crystal  system  functional  remark  result
(Al, Nb) co-doped Ruddlesden-Popper Sr3Ti2O7 (1 Al and 1 Nb on Ti sites per 2 formula units)  lowest arrangement found, stress-free, space group Amm2, the ideal Ruddlesden-Popper cell's axes a ≤ b  LDA  not checked against measurements; includes local shifts around the defects  mean polar displacement of Ti along a 0.000 Å; mean polar displacement of Ti along b 0.000 Å; mean polar displacement of Ti along c 0.045 Å; ionic polarization from formal charges 1.2 μC/cm²
anatase TiO2 co-doped with 1 Zn and 2 Sb on Ti sites per 8 formula units  lowest arrangement found, stress-free, space group P2, the ideal anatase cell's axes a ≤ b  PBEsol  not checked against measurements; includes local shifts around the defects  mean polar displacement of Ti along a 0.012 Å; mean polar displacement of Ti along b 0.012 Å; mean polar displacement of Ti along c 0.000 Å; ionic polarization from formal charges 1.8 μC/cm²
perovskite BaTiO3 with 1 Ga for Ti and 1 F for O in 8 formula units  lowest arrangement found, stress-free, space group Cm, pseudocubic axes a ≤ b ≤ c  r²SCAN+rVV10  not checked against measurements; includes local shifts around the defects  mean polar displacement of Ti along a 0.052 Å; mean polar displacement of Ti along b 0.052 Å; mean polar displacement of Ti along c 0.158 Å
perovskite CaTiO3 with 5 Hf for Ti in 8 formula units  one quasi-random cell, stress-free, space group P1, pseudocubic axes a ≤ b ≤ c  r²SCAN+rVV10  not checked against measurements; includes local shifts around the defects  mean polar displacement of Ti along a 0.000 Å; mean polar displacement of Ti along b 0.074 Å; mean polar displacement of Ti along c 0.073 Å
anatase TiO2 co-doped with 1 In and 1 V on Ti sites per 8 formula units  lowest arrangement found, stress-free, space group Cmm2, the ideal anatase cell's axes a ≤ b  r²SCAN+rVV10  not checked against measurements; includes local shifts around the defects  mean polar displacement of Ti along a 0.000 Å; mean polar displacement of Ti along b 0.000 Å; mean polar displacement of Ti along c 0.006 Å
perovskite-type SrTiO3 in which carbon replaces 1 of the titanium atoms in 8 formula units  stress-free, space group P1, pseudocubic axes a ≤ b ≤ c  PBEsol  not checked against measurements; omits the quantum motion that keeps real SrTiO3 non-polar; includes local shifts around the defects  mean polar displacement of Ti along a 0.058 Å; mean polar displacement of Ti along b 0.076 Å; mean polar displacement of Ti along c 0.090 Å
perovskite-type SrTiO3 in which barium replaces 4 of the strontium atoms in 8 formula units  one quasi-random cell, (001) film at +2% biaxial strain, space group Ama2, pseudocubic axes a ≤ b  PBEsol  not checked against measurements; for one orientation of the dopants; omits the quantum motion that keeps real SrTiO3 non-polar; includes local shifts around the defects  mean polar displacement of Ti along a 0.140 Å; mean polar displacement of Ti along b 0.140 Å; mean polar displacement of Ti along c 0.000 Å
rutile TiO2 with 1 Ce for Ti in 8 formula units  stress-free, space group Cm, the ideal rutile cell's axes a ≤ b  r²SCAN+rVV10  not checked against measurements; functionals disagree on how polar it is; its symmetry isn't settled; undoped rutile TiO2 comes out much too soft; includes local shifts around the defects  mean polar displacement of Ti along a 0.026 Å; mean polar displacement of Ti along b 0.026 Å; mean polar displacement of Ti along c 0.011 Å
tin-alloyed rutile TiO2 containing 3 Sn in place of Ti per 8 formula units  one quasi-random cell, stress-free, space group C2, the ideal rutile cell's axes a ≤ b  PBEsol  not checked against measurements; functionals give different space groups; undoped rutile TiO2 comes out much too soft; includes local shifts around the defects  mean polar displacement of Ti along a 0.065 Å; mean polar displacement of Ti along b 0.065 Å; mean polar displacement of Ti along c 0.000 Å
rutile-type TiO2 with 2 substitutional Ga on the Ti sublattice and 1 vacancy on the O sublattice per 8-formula-unit cell  lowest arrangement found, stress-free, space group P1, the ideal rutile cell's axes a ≤ b  r²SCAN+rVV10  not checked against measurements; functionals disagree on whether it's polar; undoped rutile TiO2 comes out much too soft; includes local shifts around the defects  mean polar displacement of Ti along a 0.061 Å; mean polar displacement of Ti along b 0.058 Å; mean polar displacement of Ti along c 0.068 Å
perovskite-phase SrTiO3 with La occupying 1 of the Sr sites and Al occupying 1 of the Ti sites in 4 formula units  lowest arrangement found, (001) film at +3% biaxial strain, space group P1, pseudocubic axes a ≤ b  PBEsol  not checked against measurements; for one orientation of the dopants; omits the quantum motion that keeps real SrTiO3 non-polar; includes local shifts around the defects  mean polar displacement of Ti along a 0.083 Å; mean polar displacement of Ti along b 0.101 Å; mean polar displacement of Ti along c 0.004 Å
perovskite PbTiO3  (001) film at -1% biaxial strain, space group P4mm, pseudocubic axes a ≤ b  LDA  not checked against measurements; functionals give different space groups  mean polar displacement of Ti along a 0.000 Å; mean polar displacement of Ti along b 0.000 Å; mean polar displacement of Ti along c 0.251 Å
rutile-type TiO2 with 1 substitutional Ca on the Ti sublattice and 1 vacancy on the O sublattice per 16-formula-unit cell  lowest arrangement found, stress-free, space group Fmm2, the ideal rutile cell's axes a ≤ b  r²SCAN+rVV10  not checked against measurements; the rutile cell can't hold a distortion that may lower it; undoped rutile TiO2 comes out much too soft; includes local shifts around the defects  mean polar displacement of Ti along a 0.044 Å; mean polar displacement of Ti along b 0.044 Å; mean polar displacement of Ti along c 0.000 Å; ionic polarization from formal charges 12.6 μC/cm²
rutile TiO2 with 2 Ti replaced by Zn and 2 oxygen vacancies in a supercell of 8 formula units  lowest arrangement found, stress-free, space group P1, the ideal rutile cell's axes a ≤ b  r²SCAN+rVV10  not checked against measurements; the rutile cell is probably only metastable; undoped rutile TiO2 comes out much too soft; includes local shifts around the defects  mean polar displacement of Ti along a 0.001 Å; mean polar displacement of Ti along b 0.113 Å; mean polar displacement of Ti along c 0.131 Å
perovskite-phase SrTiO3 with La occupying 1 of the Sr sites and Al occupying 1 of the Ti sites in 8 formula units  one quasi-random cell, stress-free, space group P1, pseudocubic axes a ≤ b ≤ c  PBEsol  not checked against measurements; omits the quantum motion that keeps real SrTiO3 non-polar; includes local shifts around the defects  mean polar displacement of Ti along a 0.002 Å; mean polar displacement of Ti along b 0.015 Å; mean polar displacement of Ti along c 0.019 Å
perovskite-type SrTiO3 in which barium replaces 3 of the strontium atoms in 4 formula units  lowest arrangement found, (111) film at 0% biaxial strain, space group Pm, pseudocubic axes a ≤ b ≤ c  r²SCAN+rVV10  not checked against measurements; for one orientation of the dopants; omits the quantum motion that keeps real SrTiO3 non-polar; includes local shifts around the defects  mean polar displacement of Ti along a 0.079 Å; mean polar displacement of Ti along b 0.098 Å; mean polar displacement of Ti along c 0.098 Å
anatase TiO2 co-doped with 1 Ca and 2 Ta on Ti sites per 16 formula units  lowest arrangement found, stress-free, space group P1, the ideal anatase cell's axes a ≤ b  r²SCAN+rVV10  not checked against measurements; includes local shifts around the defects  mean polar displacement of Ti along a 0.000 Å; mean polar displacement of Ti along b 0.008 Å; mean polar displacement of Ti along c 0.001 Å
rutile-type TiO2 with 2 substitutional Er on the Ti sublattice and 1 vacancy on the O sublattice per 12-formula-unit cell  lowest arrangement found, stress-free, space group P1, the ideal rutile cell's axes a ≤ b  LDA  not checked against measurements; the rutile cell can't hold a distortion that may lower it; functionals disagree on whether it's polar; undoped rutile TiO2 comes out much too soft; includes local shifts around the defects  mean polar displacement of Ti along a 0.035 Å; mean polar displacement of Ti along b 0.043 Å; mean polar displacement of Ti along c 0.003 Å
rutile TiO2 with 2 B for Ti and 1 O vacancy in 8 formula units  lowest arrangement found, stress-free, space group P1, the ideal rutile cell's axes a ≤ b  LDA  not checked against measurements; the rutile cell is probably only metastable; undoped rutile TiO2 comes out much too soft; includes local shifts around the defects  mean polar displacement of Ti along a 0.016 Å; mean polar displacement of Ti along b 0.033 Å; mean polar displacement of Ti along c 0.074 Å
rutile TiO2 with 1 Ge for Ti in 8 formula units  (110) film clamped to the lattice of SnO2, space group P1, the ideal rutile cell's axes a ≤ b  r²SCAN+rVV10  not checked against measurements; for one orientation of the dopants; undoped rutile TiO2 comes out much too soft; includes local shifts around the defects  mean polar displacement of Ti along a 0.033 Å; mean polar displacement of Ti along b 0.039 Å; mean polar displacement of Ti along c 0.120 Å
rutile-type TiO2 with 2 substitutional Bi on the Ti sublattice and 1 vacancy on the O sublattice per 12-formula-unit cell  lowest arrangement found, stress-free, space group Pm, the ideal rutile cell's axes a ≤ b  PBEsol  not checked against measurements; the rutile cell is partly reconstructed; the rutile cell can't hold a distortion that may lower it; functionals disagree on whether it's polar; undoped rutile TiO2 comes out much too soft; includes local shifts around the defects  mean polar displacement of Ti along a 0.065 Å; mean polar displacement of Ti along b 0.065 Å; mean polar displacement of Ti along c 0.045 Å
perovskite SrTiO3 with 1 Al for Ti and 1 interstitial H in 4 formula units  lowest arrangement found, stress-free, space group P1, pseudocubic axes a ≤ b ≤ c  r²SCAN+rVV10  not checked against measurements; omits the quantum motion that keeps real SrTiO3 non-polar; includes local shifts around the defects  mean polar displacement of Ti along a 0.051 Å; mean polar displacement of Ti along b 0.012 Å; mean polar displacement of Ti along c 0.114 Å
anatase TiO2 supercell of 8 formula units with 2 Ti replaced by Gd and 1 O vacancy  lowest arrangement found, stress-free, space group P1, the ideal anatase cell's axes a ≤ b  PBEsol  not checked against measurements; the anatase cell is probably only metastable; the anatase cell is partly reconstructed; an anion lies between two sites, so this means little; includes local shifts around the defects  mean polar displacement of Ti along a 0.080 Å; mean polar displacement of Ti along b 0.023 Å; mean polar displacement of Ti along c 0.003 Å; ionic polarization from formal charges 6.6 μC/cm²
rutile-phase TiO2 containing 2 La in place of Ti and 2 Cl in place of O per 8 formula units  lowest arrangement found, stress-free, space group P1, the ideal rutile cell's axes a ≤ b  LDA  not checked against measurements; the rutile cell is probably only metastable; the rutile cell is partly reconstructed; undoped rutile TiO2 comes out much too soft; includes local shifts around the defects  mean polar displacement of Ti along a 0.082 Å; mean polar displacement of Ti along b 0.074 Å; mean polar displacement of Ti along c 0.084 Å; ionic polarization from formal charges 17.4 μC/cm²